1. Co2FeSi in Fm-3m, (110) surface: r2SCAN specific surface energy 2.32 J/m^2
2. Pb3S8Sn2Yb in P1, (10-2) slab: r2SCAN+rVV10 (remark: may be polar) specific surface energy 0.42 J/m^2
3. AuBiLi2 in Pnma, (210) slab: r2SCAN+D4 specific surface energy 0.60 J/m^2
4. HfS4Sr2 in Pbam, (101) slab: r2SCAN+rVV10 specific surface energy 0.74 J/m^2
5. Rh2Sb3Y3 in I4/mmm, (001) slab: r2SCAN specific surface energy 0.62 J/m^2
6. HgK2Te2 in I-42d, (105) slab: r2SCAN+rVV10 specific surface energy 0.37 J/m^2
7. BaCa2MnPHF4 in R3m, (01-12) surface: r2SCAN (remark: may be polar) specific surface energy 0.63 J/m^2
8. Ag8F32K5Sc in P422, (110) slab: r2SCAN specific surface energy 0.26 J/m^2
9. B6Mn22Pd in Fm-3m, (100) slab: r2SCAN specific surface energy 2.33 J/m^2
10. Lu2OsReRu8Sn5Ta3 in P1, (001) slab: r2SCAN specific surface energy 2.29 J/m^2
11. B10CSi3 in Cm, (111) slab: r2SCAN (remark: may be polar) specific surface energy 2.47 J/m^2
12. O7PdS2 in I4/m, (100) slab: r2SCAN+rVV10 specific surface energy 0.09 J/m^2
13. AsNbNi in Pnma, (112) slab, non-spin-polarized: PBEsol specific surface energy 1.63 J/m^2
14. AsCo2Mn in P4/nmm, (001) slab: r2SCAN specific surface energy 0.85 J/m^2
15. AgCo3Ru4O12 in Im-3, (321) surface: r2SCAN specific surface energy 1.57 J/m^2
16. Ag2NbSbO6 in C2/m, (11-1) surface: r2SCAN specific surface energy 0.84 J/m^2
17. Hf3Mg4N8V in R-3m, (01-12) slab: r2SCAN specific surface energy 1.18 J/m^2
18. Cr2InSnTi4 in P-4m2, (001) slab: r2SCAN specific surface energy 1.87 J/m^2
19. BiRu3O9 in P3c1, (11-20) surface: r2SCAN+rVV10 specific surface energy 1.20 J/m^2
20. B2Ir5Sc2Sn in P4/mbm, (311) slab: r2SCAN specific surface energy 1.93 J/m^2
21. AlKLa4O12Ti2 in P4/mmm, (001) slab: r2SCAN (remark: may be polar) specific surface energy 1.70 J/m^2
22. LaCdBiO in P4/nmm, (102) surface: r2SCAN specific surface energy 0.46 J/m^2
23. CrGeTi in Pnma, (210) slab: r2SCAN specific surface energy 1.68 J/m^2
24. K3Mn2P3STi in Cm, (001) slab: r2SCAN+rVV10 (remark: may be polar) specific surface energy 0.36 J/m^2